formula; space group; theory; energy of mixing from Al5N3O3 and Ga5N3O3 in the Pmm2 structure [meV/atom]
Al4GaN3O3; Pmm2; vdW-DF-cx; -36.75